{"formula": "Ge6Si3C", "sg": "Cm, monoclinic", "xc": "DFT (PBE)", "remark": "doubtful: it includes the strain energy of another functional's geometry", "ΔH_mix relative to Ge3Si2 (Cm) and Ge3C2 (Cm) [meV atom⁻¹]": 46.75}